Calculated properties

Calculations on CH3C(O)NCH adsorbed on Ru(0001) with rev-vdW-DF2 (remark: this method missed its lab check) yield a ΔE_form (ref. CH4(g), NH3(g), H2O(g), H2(g)) of 2.61 eV.